DFT results

Within r2SCAN+U, clinopyroxene CaMnSi<sub>2</sub>O<sub>6</sub> is found to have a stiffness coefficient c<sub>11</sub> of 197 GPa, a stiffness coefficient c<sub>12</sub> of 81.7 GPa, a stiffness coefficient c<sub>13</sub> of 61.0 GPa, a stiffness coefficient c<sub>22</sub> of 154 GPa, a stiffness coefficient c<sub>23</sub> of 65.9 GPa and a stiffness coefficient c<sub>33</sub> of 257 GPa.
Sc<sub>4</sub>NiRu (space group P4/mmm, #123) was studied in r²SCAN, where its stiffness coefficient c<sub>11</sub> equals 186 GPa, its stiffness coefficient c<sub>12</sub> equals 40.5 GPa, its stiffness coefficient c<sub>13</sub> equals 46.4 GPa, its stiffness coefficient c<sub>33</sub> equals 111 GPa, its stiffness coefficient c<sub>44</sub> equals 37.5 GPa and its stiffness coefficient c<sub>66</sub> equals 32.7 GPa.
Within r²SCAN, BaNiAs (space group P2<sub>1</sub>3, #198) is found to have a stiffness coefficient c<sub>11</sub> of 93.9 GPa, a stiffness coefficient c<sub>12</sub> of 53.9 GPa and a stiffness coefficient c<sub>44</sub> of 35.1 GPa.
Within r²SCAN, SrBe2(PO4)2 (space group P21/c) is found to have a stiffness coefficient c<sub>44</sub> of 58.6 GPa, a stiffness coefficient c<sub>55</sub> of 50.4 GPa, a stiffness coefficient c<sub>66</sub> of 60.9 GPa, a stiffness coefficient c<sub>15</sub> of -3.8 GPa, a stiffness coefficient c<sub>25</sub> of -3.4 GPa and a stiffness coefficient c<sub>35</sub> of 6.6 GPa.
Mn<sub>2</sub>C (space group Pbcn, #60) was studied in r²SCAN, where its stiffness coefficient c<sub>11</sub> equals 270 GPa, its stiffness coefficient c<sub>12</sub> equals 103 GPa, its stiffness coefficient c<sub>13</sub> equals 72.9 GPa, its stiffness coefficient c<sub>22</sub> equals 300 GPa, its stiffness coefficient c<sub>23</sub> equals 88.8 GPa and its stiffness coefficient c<sub>33</sub> equals 301 GPa.
Within r²SCAN, ordered Ba<sub>0.5</sub>Sr<sub>1.5</sub>In (space group Pmc2<sub>1</sub>, #26) is found to have a stiffness coefficient c<sub>11</sub> of 42.1 GPa, a stiffness coefficient c<sub>12</sub> of 15.8 GPa, a stiffness coefficient c<sub>13</sub> of 14.7 GPa, a stiffness coefficient c<sub>22</sub> of 40.4 GPa, a stiffness coefficient c<sub>23</sub> of 12.0 GPa and a stiffness coefficient c<sub>33</sub> of 22.4 GPa.
Within r²SCAN, Y4ScSe5 (space group I4/mmm) is found to have a stiffness coefficient c<sub>11</sub> of 126 GPa, a stiffness coefficient c<sub>12</sub> of 87.4 GPa, a stiffness coefficient c<sub>13</sub> of 40.0 GPa, a stiffness coefficient c<sub>33</sub> of 173 GPa, a stiffness coefficient c<sub>44</sub> of 19.4 GPa and a stiffness coefficient c<sub>66</sub> of 90.1 GPa.
Within r²SCAN, Y<sub>3</sub>ZnAl<sub>3</sub>Sn<sub>2</sub> (space group P-62m, #189) is found to have a stiffness coefficient c<sub>11</sub> of 124 GPa, a stiffness coefficient c<sub>12</sub> of 53.5 GPa, a stiffness coefficient c<sub>13</sub> of 48.3 GPa, a stiffness coefficient c<sub>33</sub> of 136 GPa and a stiffness coefficient c<sub>44</sub> of 60.0 GPa.
ordered Hg<sub>0.5</sub>Zn<sub>0.5</sub>Se (space group I-42d, #122) was studied in r2SCAN+rVV10, where its stiffness coefficient c<sub>11</sub> equals 77.1 GPa, its stiffness coefficient c<sub>12</sub> equals 53.1 GPa, its stiffness coefficient c<sub>13</sub> equals 52.4 GPa, its stiffness coefficient c<sub>33</sub> equals 73.6 GPa, its stiffness coefficient c<sub>44</sub> equals 28.8 GPa and its stiffness coefficient c<sub>66</sub> equals 29.4 GPa.
C10H14Cl2MnN2O2 (space group P-1) was studied in r2SCAN+rVV10, where its stiffness coefficient c<sub>11</sub> equals 34.3 GPa, its stiffness coefficient c<sub>12</sub> equals 15.3 GPa, its stiffness coefficient c<sub>13</sub> equals 8.5 GPa, its stiffness coefficient c<sub>22</sub> equals 35.4 GPa, its stiffness coefficient c<sub>23</sub> equals 8.6 GPa and its stiffness coefficient c<sub>33</sub> equals 39.6 GPa.
La2Ru2Ge (space group C2/c) was studied in r²SCAN, where its stiffness coefficient c<sub>46</sub> equals 8.9 GPa.
Within r2SCAN+rVV10, C<sub>17</sub>H<sub>11</sub>ClO<sub>2</sub> (space group P2<sub>1</sub>, #4) is found to have a stiffness coefficient c<sub>44</sub> of 5.7 GPa, a stiffness coefficient c<sub>55</sub> of 3.8 GPa, a stiffness coefficient c<sub>66</sub> of 4.2 GPa, a stiffness coefficient c<sub>15</sub> of -1.6 GPa, a stiffness coefficient c<sub>25</sub> of 0.4 GPa and a stiffness coefficient c<sub>35</sub> of 4.7 GPa.
Sr<sub>2</sub>La<sub>4</sub>As<sub>3</sub>N<sub>2</sub> (space group I4/mmm, #139) was studied in r2SCAN+rVV10, where its stiffness coefficient c<sub>11</sub> equals 116 GPa, its stiffness coefficient c<sub>12</sub> equals 58.1 GPa, its stiffness coefficient c<sub>13</sub> equals 32.5 GPa, its stiffness coefficient c<sub>33</sub> equals 119 GPa, its stiffness coefficient c<sub>44</sub> equals 26.7 GPa and its stiffness coefficient c<sub>66</sub> equals 44.6 GPa.
ErCoSn (space group Pnma, #62) was studied in r²SCAN, where its stiffness coefficient c<sub>11</sub> equals 131 GPa, its stiffness coefficient c<sub>12</sub> equals 44.7 GPa, its stiffness coefficient c<sub>13</sub> equals 49.8 GPa, its stiffness coefficient c<sub>22</sub> equals 174 GPa, its stiffness coefficient c<sub>23</sub> equals 56.8 GPa and its stiffness coefficient c<sub>33</sub> equals 121 GPa.
L10 NiCu was studied in r²SCAN, where its stiffness coefficient c<sub>11</sub> equals 300 GPa, its stiffness coefficient c<sub>12</sub> equals 110 GPa, its stiffness coefficient c<sub>13</sub> equals 170 GPa, its stiffness coefficient c<sub>33</sub> equals 242 GPa, its stiffness coefficient c<sub>44</sub> equals 116 GPa and its stiffness coefficient c<sub>66</sub> equals 38.0 GPa.
MgZnGa (space group C2/m) was studied in r²SCAN, where its stiffness coefficient c<sub>44</sub> equals 19.7 GPa, its stiffness coefficient c<sub>55</sub> equals 31.9 GPa, its stiffness coefficient c<sub>66</sub> equals 21.3 GPa, its stiffness coefficient c<sub>15</sub> equals 8.8 GPa, its stiffness coefficient c<sub>25</sub> equals 14.2 GPa and its stiffness coefficient c<sub>35</sub> equals -5.8 GPa.
Within r²SCAN, Sc<sub>4</sub>RuZnGa<sub>2</sub> (space group R-3m, #166) is found to have a stiffness coefficient c<sub>11</sub> of 184 GPa, a stiffness coefficient c<sub>12</sub> of 70.5 GPa, a stiffness coefficient c<sub>13</sub> of 47.2 GPa, a stiffness coefficient c<sub>33</sub> of 214 GPa, a stiffness coefficient c<sub>44</sub> of 41.8 GPa and a stiffness coefficient c<sub>14</sub> of -20.7 GPa.
Within r²SCAN, Ca<sub>2</sub>NiPdSn<sub>4</sub> (space group Amm2, #38) is found to have a stiffness coefficient c<sub>11</sub> of 103 GPa, a stiffness coefficient c<sub>12</sub> of 71.5 GPa, a stiffness coefficient c<sub>13</sub> of 35.6 GPa, a stiffness coefficient c<sub>22</sub> of 125 GPa, a stiffness coefficient c<sub>23</sub> of 40.4 GPa and a stiffness coefficient c<sub>33</sub> of 84.3 GPa.
PtSbSe (space group Pmn2<sub>1</sub>, #31) was studied in r²SCAN, where its stiffness coefficient c<sub>44</sub> equals 37.5 GPa, its stiffness coefficient c<sub>55</sub> equals 29.1 GPa and its stiffness coefficient c<sub>66</sub> equals 21.2 GPa.
Within r²SCAN, Mg4Ga5 (space group C2/m) is found to have a stiffness coefficient c<sub>11</sub> of 94.1 GPa, a stiffness coefficient c<sub>12</sub> of 28.6 GPa, a stiffness coefficient c<sub>13</sub> of 49.4 GPa, a stiffness coefficient c<sub>22</sub> of 95.0 GPa, a stiffness coefficient c<sub>23</sub> of 36.0 GPa and a stiffness coefficient c<sub>33</sub> of 69.7 GPa.
Within r²SCAN, Cu<sub>2</sub>WO<sub>5</sub> (space group C2/m, #12) is found to have a stiffness coefficient c<sub>46</sub> of 17.4 GPa.
Within r2SCAN+rVV10, C22H24Er2O16 (space group P-1) is found to have a stiffness coefficient c<sub>44</sub> of 9.9 GPa, a stiffness coefficient c<sub>55</sub> of 5.4 GPa, a stiffness coefficient c<sub>66</sub> of 5.6 GPa, a stiffness coefficient c<sub>14</sub> of 2.0 GPa, a stiffness coefficient c<sub>15</sub> of 0.5 GPa and a stiffness coefficient c<sub>16</sub> of 1.2 GPa.
Within r²SCAN, Ba3Pd2In9 (space group Immm) is found to have a stiffness coefficient c<sub>11</sub> of 93.4 GPa, a stiffness coefficient c<sub>12</sub> of 29.5 GPa, a stiffness coefficient c<sub>13</sub> of 30.3 GPa, a stiffness coefficient c<sub>22</sub> of 53.7 GPa, a stiffness coefficient c<sub>23</sub> of 23.9 GPa and a stiffness coefficient c<sub>33</sub> of 82.1 GPa.
NaScB<sub>2</sub>O<sub>5</sub> (space group P2<sub>1</sub>/c, #14) was studied in r²SCAN, where its stiffness coefficient c<sub>11</sub> equals 153 GPa, its stiffness coefficient c<sub>12</sub> equals 52.6 GPa, its stiffness coefficient c<sub>13</sub> equals 38.5 GPa, its stiffness coefficient c<sub>22</sub> equals 152 GPa, its stiffness coefficient c<sub>23</sub> equals 35.9 GPa and its stiffness coefficient c<sub>33</sub> equals 101 GPa.
CrRh<sub>3</sub> (space group Pm-3m, #221) was studied in r²SCAN, where its stiffness coefficient c<sub>11</sub> equals 374 GPa, its stiffness coefficient c<sub>12</sub> equals 175 GPa and its stiffness coefficient c<sub>44</sub> equals 181 GPa.
Within r²SCAN, PbCl2-type ThO<sub>2</sub> is found to have a stiffness coefficient c<sub>11</sub> of 321 GPa, a stiffness coefficient c<sub>12</sub> of 99.1 GPa, a stiffness coefficient c<sub>13</sub> of 124 GPa, a stiffness coefficient c<sub>22</sub> of 268 GPa, a stiffness coefficient c<sub>23</sub> of 115 GPa and a stiffness coefficient c<sub>33</sub> of 268 GPa.
Zr<sub>3</sub>NiPd<sub>3</sub>As<sub>4</sub> (space group Pm, #6) was studied in r²SCAN, where its stiffness coefficient c<sub>46</sub> equals 3.0 GPa.
BaCu<sub>3</sub>As<sub>3</sub> (space group Pm-3n, #223) was studied in r²SCAN, where its stiffness coefficient c<sub>11</sub> equals 87.9 GPa, its stiffness coefficient c<sub>12</sub> equals 67.5 GPa and its stiffness coefficient c<sub>44</sub> equals 21.8 GPa.
Mg<sub>2</sub>Pd<sub>4</sub>Ag<sub>3</sub> (space group C2/m, #12) was studied in r²SCAN, where its stiffness coefficient c<sub>44</sub> equals 55.1 GPa, its stiffness coefficient c<sub>55</sub> equals 34.7 GPa, its stiffness coefficient c<sub>66</sub> equals 60.5 GPa, its stiffness coefficient c<sub>15</sub> equals 20.3 GPa, its stiffness coefficient c<sub>25</sub> equals -2.4 GPa and its stiffness coefficient c<sub>35</sub> equals -19.1 GPa.
Na<sub>2</sub>HP<sub>3</sub>O<sub>9</sub> (space group P-1, #2) was studied in r²SCAN, where its stiffness coefficient c<sub>44</sub> equals 13.4 GPa, its stiffness coefficient c<sub>55</sub> equals 12.8 GPa, its stiffness coefficient c<sub>66</sub> equals 19.2 GPa, its stiffness coefficient c<sub>14</sub> equals 2.8 GPa, its stiffness coefficient c<sub>15</sub> equals -5.1 GPa and its stiffness coefficient c<sub>16</sub> equals 3.8 GPa.
Within r²SCAN, La<sub>2</sub>Cu<sub>3</sub>Si<sub>3</sub> (space group Amm2, #38) is found to have a stiffness coefficient c<sub>11</sub> of 192 GPa, a stiffness coefficient c<sub>12</sub> of 46.9 GPa, a stiffness coefficient c<sub>13</sub> of 69.6 GPa, a stiffness coefficient c<sub>22</sub> of 167 GPa, a stiffness coefficient c<sub>23</sub> of 72.0 GPa and a stiffness coefficient c<sub>33</sub> of 170 GPa.
Within r²SCAN, Nd<sub>10</sub>S<sub>19</sub> (space group P4<sub>2</sub>/n, #86) is found to have a stiffness coefficient c<sub>11</sub> of 147 GPa, a stiffness coefficient c<sub>12</sub> of 46.0 GPa, a stiffness coefficient c<sub>13</sub> of 50.0 GPa, a stiffness coefficient c<sub>33</sub> of 154 GPa, a stiffness coefficient c<sub>44</sub> of 38.4 GPa and a stiffness coefficient c<sub>66</sub> of 49.6 GPa.